- Mg0.3125Zn0.6875O/Cd0.0625Zn0.9375O heterostructure on Cd0.0625Zn0.9375O(0001): HSE06 + SOC (remark: this method failed a lab check: barrier for holes) hole barrier from Mg0.3125Zn0.6875O into Cd0.0625Zn0.9375O -0.278 eV
- Al0.5625Ga0.4375N/GaN on In0.125Ga0.875N(0001): HSE06 + SOC (remark: this method failed a lab check: barrier for holes) hole barrier from Al0.5625Ga0.4375N into GaN -0.275 eV
- PbZrO3/BiScO3 heterostructure on BiScO3(001): a dielectric-dependent hybrid + SOC hole barrier from PbZrO3 into BiScO3 0.0282 eV, theoretical band gap of PbZrO3 3.34 eV, theoretical band gap of BiScO3 3.49 eV
- SrTiO3/Ba0.5Ca0.5TiO3 heterostructure on Ba0.5Ca0.5TiO3(001): a dielectric-dependent hybrid + SOC hole barrier from SrTiO3 into Ba0.5Ca0.5TiO3 0.0452 eV, theoretical band gap of SrTiO3 3.45 eV, theoretical band gap of Ba0.5Ca0.5TiO3 3.39 eV
- In0.5625Al0.4375As/Al0.375Ga0.625As0.25Sb0.75 heterostructure on InP0.75Sb0.25(001): HSE06 + SOC hole barrier from In0.5625Al0.4375As into Al0.375Ga0.625As0.25Sb0.75 -0.516 eV, theoretical band gap of In0.5625Al0.4375As 1.02 eV
- β-In0.25Ga1.75O3/β-Al0.5In0.5GaO3 heterostructure on β-Al1.5In0.5O3(010): a dielectric-dependent hybrid + SOC (remark: this method failed a lab check: barrier for holes) hole barrier from β-In0.25Ga1.75O3 into β-Al0.5In0.5GaO3 -0.246 eV
- Sr0.5Pb0.5HfO3/BaZrO3 heterostructure on BaZrO3(001): a dielectric-dependent hybrid + SOC hole barrier from Sr0.5Pb0.5HfO3 into BaZrO3 0.825 eV, theoretical band gap of Sr0.5Pb0.5HfO3 4.47 eV, theoretical band gap of BaZrO3 5.16 eV
- Ba0.5Pb0.5Zr0.5Sn0.5O3/SrHfO3 heterostructure on Ba0.5Pb0.5Zr0.5Sn0.5O3(001): a dielectric-dependent hybrid + SOC hole barrier from Ba0.5Pb0.5Zr0.5Sn0.5O3 into SrHfO3 0.609 eV, theoretical band gap of Ba0.5Pb0.5Zr0.5Sn0.5O3 4.59 eV, theoretical band gap of SrHfO3 6.37 eV
- CaHfO3/KTaO3 heterostructure on KTaO3(001): a dielectric-dependent hybrid + SOC hole barrier from CaHfO3 into KTaO3 -0.260 eV, theoretical band gap of CaHfO3 6.70 eV, theoretical band gap of KTaO3 3.77 eV
- Hg0.1875Zn0.6875Cd0.125S0.1875Te0.8125/InAs0.5P0.1875Sb0.3125 on CdSe0.75Te0.25(110): HSE06 + SOC hole barrier from Hg0.1875Zn0.6875Cd0.125S0.1875Te0.8125 into InAs0.5P0.1875Sb0.3125 -0.315 eV, theoretical band gap of Hg0.1875Zn0.6875Cd0.125S0.1875Te0.8125 1.14 eV, theoretical band gap of InAs0.5P0.1875Sb0.3125 0.130 eV
- Ge/GaAs0.125P0.625Sb0.25 heterostructure on GaAs(110): HSE06 + SOC hole barrier from Ge into GaAs0.125P0.625Sb0.25 0.481 eV, theoretical band gap of Ge 0.711 eV, theoretical band gap of GaAs0.125P0.625Sb0.25 1.55 eV
- ZnSe/Ge on GaAs0.6875P0.3125(110): HSE06 + SOC hole barrier from ZnSe into Ge -1.58 eV, theoretical band gap of ZnSe 2.34 eV, theoretical band gap of Ge 0.628 eV; vs measured: the interface of Ge with ZnSe: valence band offset 1.4 eV (Ge's edge is the higher, amorphous and crystalline Ge on cleaved ZnSe, photoemission)
- Ge/Al0.5625Ga0.4375As heterostructure on Al0.5625Ga0.4375As(110): HSE06 + SOC hole barrier from Ge into Al0.5625Ga0.4375As 0.961 eV, theoretical band gap of Ge 0.689 eV, theoretical band gap of Al0.5625Ga0.4375As 1.96 eV
- CaSnO3/Ca0.5Pb0.5SnO3 heterostructure on BaTiO3(001): a dielectric-dependent hybrid + SOC hole barrier from CaSnO3 into Ca0.5Pb0.5SnO3 -1.50 eV, theoretical band gap of CaSnO3 4.80 eV, theoretical band gap of Ca0.5Pb0.5SnO3 3.38 eV
- In0.3125Al0.125Ga0.5625N/Al0.3125Ga0.6875N heterostructure on ZnO(10−10): HSE06 + SOC (remark: this method failed a lab check: barrier for holes) hole barrier from In0.3125Al0.125Ga0.5625N into Al0.3125Ga0.6875N 0.317 eV
- Mg0.125Zn0.875O/Cd0.1875Zn0.8125O heterostructure on ZnO(10−10): HSE06 + SOC (remark: this method failed a lab check: barrier for holes) hole barrier from Mg0.125Zn0.875O into Cd0.1875Zn0.8125O -0.199 eV